First-principles data

PBEsol run on Bi₃SbSe₂Te₄, neutral point defect V_Te (next to 1 Bi and 2 Sb) in a sheet, 20-atom cell, from the pure elements finished: formation energy = 1.25 eV
AM05 run on ordered Ge₀.₅Sn₀.₅O₂ (Cmmm), neutral point defect V_Ge, 24-atom cell, from the pure elements (remark: doubtful: it includes the strain energy of another functional's geometry) finished: formation energy = 11.65 eV
r2SCAN run on Sn3Si5C4Ge4 (P3m1), neutral Ge vacancy (site 4 of 4), 48-atom cell, from the pure elements (remark: doubtful: the cells may differ in a second way, such as a distortion that only some of them made, so their differences needn't come from the stated change) finished: formation energy = -1.84 eV
SevenNet-l3i5 (machine-learned potential) run on ordered WSe₀.₂₅Te₁.₇₅ (P3m1), neutral point defect Se_Te (site 6 of 7), 36-atom cell, from the pure elements (remark: doubtful: it includes the strain energy of another functional's geometry) finished: formation energy = -0.54 eV
LAK run on RuAl₂ (I4/mmm), neutral point defect Hᵢ, 27-atom cell, Al-rich (remark: doubtful: it includes the strain energy of another functional's geometry) finished: formation energy = 1.31 eV
PET-OMAD-S (machine-learned potential) run on Hg₂ZnTe₃ (P1), neutral point defect V_Zn (site 2 of 2), 24-atom cell, from the pure elements finished: formation energy = 1.89 eV
PBEsol run on RuIn2 (Fddd), neutral H interstitial, 24-atom cell, In-rich finished: formation energy = 0.34 eV
PET-MAD-S 1.6 (machine-learned potential) run on MgO (Fm-3m), neutral O interstitial, 54-atom cell, Mg-rich finished: formation energy = 8.65 eV
PET-MAD-S 1.6 (machine-learned potential) run on Nb₆BiSb (Pm-3), neutral point defect Bi_Nb, 32-atom cell, from the pure elements finished: formation energy = 2.86 eV
PET-OMAD-S+D3(BJ) (machine-learned potential) run on AlAs (Pa-3), neutral Al interstitial, 32-atom cell, Al-rich finished: formation energy = 1.97 eV
PBEsol run on MnNiF₄ (Cmmm), neutral point defect Mn_Ni, 24-atom cell, from the pure elements (remark: doubtful) finished: formation energy = -1.70 eV
PBEsol run on Hf₂Ta₃NbC₆ (Pm), neutral point defect Hf_Ta (site 3 of 3), 24-atom cell, from the pure elements finished: formation energy = -0.68 eV